Computed values

Calculations on diffusion of iron along a Σ7 (321)[$\bar{1}$11] symmetrical tilt grain boundary in face-centered cubic aluminum with RPBE (remark: the same calculation in r2SCAN missed its lab check) yield a Fe interstitial/interstitialcy migration energy, [$\bar{1}$11] direction of 1.26 eV and a Fe interstitial/interstitialcy migration energy, [1$\bar{4}$5] direction of 1.26 eV.